First-principles data

clean (0001) surface of ruthenium, band of the torsion of CH3 bonded to three Ru (one mode per cell) at the reacting site before the step Me* + H* → CH4 (earlier: CH4 dissociates at a bond to H), 1.0 nm² cell; GGA-PBEsol (remark: not checked against measurements); infrared band strength per cell for out-of-plane polarisation: 0.0 km/mol
Si(001)-(2×1) slab with the remaining surface sites passivated by hydrogen, band of the bend of OH bonded to Ge (one mode per cell) at the reacting site after the step H2O(g) → OH* + H* (at the two atoms of one dimer (bare Ge and bare Ge)), 2.4 nm² cell; rev-vdW-DF2 (remark: not checked against measurements; the product may have lower forms); infrared band strength per cell for out-of-plane polarisation: 30 km/mol